DFT results

Compound; Symmetry; Method; Total magnetic moment per atom [μB per atom]
Ba₃InAs₃; No. 64; r2SCAN+rVV10; 0.00